Simulation summary

O-deficient site (V_O) with added F close to the a-SiO₂/a-InGaZnO₄ interface, 0.1 Å into the amorphous SiO2 from interface 2
functional: TASK
remark: one site in one model; a metastable level in HSE06; the glass itself may hold the carrier; the same calculation in HSE06 missed its lab check
transition level above valence band of amorphous InGaZnO4 (0/-1): 1.50 eV